With DFT-PBEsol, we obtain for Sc2InN3 (I4/mmm) (-0.75% biaxial strain in the (001) plane) a cell parameter a of 3.178 Å, a unit-cell edge length c of 13.76 Å, a ρ of 5.898 g/cm3, a mean nearest-neighbor separation of 2.217 Å, a shortest center-to-vertex distance in the N coordination polyhedron of 2.202 Å and a d_max from N to its first coordination shell of 2.363 Å.
With DFT-r2SCAN, we obtain for O4 Si1 Sn1 (I-4) (uniaxial [001] strain of -3.6%) a cell parameter a of 5.321 Å, a unit-cell edge length c of 7.499 Å, a ρ of 3.297 g/cm3, a mean nearest-neighbor separation of 1.677 Å, a shortest center-to-vertex distance in the Si coordination polyhedron of 1.625 Å and a d_max from Si to its first coordination shell of 1.625 Å.